DFT results

[transition-state theory on rev-vdW-DF2//r2SCAN+rVV10] amorphous Al2O3 surface with an OH density of 7.2 nm⁻², reaction Mo(C6H6)2 → Mo(C6H6)* + C6H6 at a full inhibitor layer of acetic acid (bound by AcOH + OH* → C2H3O2* + H2O; 5.4 per nm²), less one molecule per cell,, 1.11 nm² cell, gas at 10 Pa (remark: not checked against measurements; a lower path may exist; a structure isn't fully relaxed; an unconfirmed saddle; one patch of a glass that a learned potential made; the reference layer relaxed to a lower form; the slab has a lower form; with estimated vibrations): log10 of the reaction probability per surface collision at 250 °C = -22.2
[transition-state theory on rev-vdW-DF2//r2SCAN+rVV10] model native oxide of W: a-WO3, 4.1 OH nm⁻², reaction O-H* + Hf(OiPr)4 → O-Hf(OiPr)3* + iPrOH (Hf(OiPr)4 = tetraisopropoxohafnium), 1.46 nm² cell, gas at 10 Pa (remark: this method missed its lab check on sticking probabilities; an upper limit; no saddle was found; one patch of a glass that a learned potential made): log10 of the reaction probability per surface collision at 250 °C = 0.0